formula  space group  system  theory  remark  result
FeBr3  R-3  -  rVV10  -  net spin moment 0.0 μ_B/atom
Ni₂Pd₈Ga  C2/m  spins ferromagnetic  r²SCAN  -  net spin moment 0.3 μ_B/atom
Pb3In4O9  R32  -  EV93  -  hole effective mass (harmonic mean over directions) 1.768 m₀
La2FeScSe6  Fm-3m  at 1 GPa  MS2  -  net spin moment 0.1 μ_B/atom
Cs2CrOBr5  I4mm  -  r²SCAN  -  mean atomic volume 34 Å^3/atom
Cu₂ZnSiS₄  Pmn2₁  -  HSE06  -  strong optical absorption onset E_onset at 10 μm⁻¹ 4.197 eV; optical reflectivity at a wavelength of 589 nm 18.07 %; real part of the complex refractive index at 589 nm 2.478; k at 589 nm 0.000; real part of the complex refractive index at 193 nm 2.666; k at 193 nm 1.325
C₃H₃IO₂  Cmce  at 1.5 GPa  PBEsol0  -  calculated minimum direct band gap 4.104 eV
ordered Mo₀.₅W₀.₅N₂  P6̄m2  +2% biaxial strain in the (11-20) plane  r²SCAN  -  CBM effective mass 0.50 m₀
perovskite-type Mn4C  Pm-3m  -  MN15-L  doubtful  N(E) within ~0.2 eV of E_F 0.383 states/eV per atom; spin polarization ratio near the Fermi energy 5.02 %; largest on-site spin moment 4.517 μB
CrNiGe  P6₃/mmc  -  PET-OMat-S (machine-learned potential)  not the ground state; without LO-TO splitting  highest phonon wavenumber at q = 0 (without LO–TO splitting) 293 cm-1
Ti₂Rh₂CoCuAl₂  P4̄m2  -  PET-OMat-S (machine-learned potential)  -  lowest zone-centre optic mode frequency (negative when imaginary) 101.0 cm-1
TaTi₃C₂Ge₂  Pmm2  -  rSCAN  doubtful: it includes the strain energy of another functional's geometry  heat of formation -0.4 eV/atom